r²SCAN gives inverse Heusler GaNiFe2(110) surface (d_slab = 8.0 Å) a DOS within ~0.2 eV of EF of 0.621 states/eV per atom, a spin polarization near EF of -46.89 % and a highest spin moment of any atom of 3.072 μ_B.
PBEsol+D3 gives a neutral Cd vacancy defect (VCd) (site 3 of 5) in Zn2Cd5S7 (Cm) (cell size N_atoms = 28) a calculated maximum gap around the Fermi energy of 1.282 eV and a calculated energy separation between the highest filled and lowest empty states of 0.000 eV.
optPBE-vdW gives a neutral Mn-on-Te antisite (MnTe) in NiMnSTe (R3m) (28-atom supercell, referenced to the pure elements) (remark: doubtful: it includes the strain energy of another functional's geometry) a ΔEf of 1.61 eV.
r2SCAN+SOC predicts that ordered Mg0.625Zn0.375 (P6_3/mcm) has a DOS within ~0.4 eV of EF of 0.327 states/eV per atom.